1. MoCo4Al5 (space group P4/mmm), -2.4% biaxial strain in the (001) plane: HSE06 volume per atom 11.8 Å³ per atom
2. C12H12Cl4N2Ni (space group P-1): rVV10 (remark: without LO-TO splitting) ω_max(Γ) 3159 cm⁻¹
3. tetragonal Sc4ZrTaCo6 (space group I4/mmm): SevenNet-0 (machine-learned potential) VRH shear modulus G 25.88 GPa, Hill-averaged Young's modulus 72.76 GPa, second-order elastic constant C11 175.5 GPa, second-order elastic constant C12 107.8 GPa, second-order elastic constant C13 108.4 GPa, second-order elastic constant C33 159.1 GPa
4. rhombohedral CdGaBiTe (space group R3m): r²SCAN volume per atom 33.6 Å³ per atom
5. orthorhombic NiAg2CuSn2 (space group Immm): r²SCAN (remark: doubtful: it includes the strain energy of another functional's geometry) formation energy 0.08 eV atom⁻¹
6. hexagonal HfTaAl (space group P63/mmc): PET-OMAD-S (machine-learned potential) volume per atom 18.0 Å³ per atom
7. monoclinic C3H5AuClN (space group P21/m): PET-OMAD-S+D3(BJ) (machine-learned potential) formation energy -0.08 eV atom⁻¹
8. tetragonal Pt2PdFe9 (space group P4/mmm), uniaxial strain ε = -1% along [001]: PBEsol+DMFT maximum dynamically screened moment of a d shell in the paramagnetic state 2.107 Bohr magnetons, max. d-shell μ_inst 2.540 Bohr magnetons
9. CdSe (space group Fm-3m), +1.8% shear strain between [110] and [001]: r²SCAN average nearest-neighbor distance 2.845 angstrom, shortest bond length from Cd to its first coordination sphere 2.845 angstrom, longest Cd–neighbour distance in the first coordination sphere 2.846 angstrom
10. tetragonal Ta2Ni (space group I4/mmm): r²SCAN mass density 15.04 g/cm^3, average nearest-neighbor distance 2.691 angstrom, unit-cell parameter a 2.790 angstrom, unit cell dimension c 11.93 angstrom, average nearest-neighbor distance at the 12-coordinate Ni site 2.724 angstrom
11. trigonal Co5Ag3 (space group P3m1), FM: PBEsol calculated E_gap 0.00 eV
12. tetragonal CrCo4Al3 (space group P4/mmm): MACE-MPA-0 (machine-learned potential) volume per atom 11.6 Å³ per atom
13. tetragonal Sr2NiO3F (space group P4/nmm): r²SCAN unit-cell parameter a 3.737 angstrom, unit cell dimension c 13.31 angstrom, mass density 5.375 g/cm^3, average nearest-neighbor distance 2.161 angstrom
14. rhombohedral Cu3Pd3C2 (space group R32): PET-OMat-S (machine-learned potential) bulk modulus K 104 GPa
15. cubic niobium(IV) selenide (space group Pa-3): r2SCAN+D3(BJ) formation energy -0.54 eV atom⁻¹
16. cubic Ni7Cd (space group Fm-3m): PET-OMat-S (machine-learned potential) formation energy 0.11 eV atom⁻¹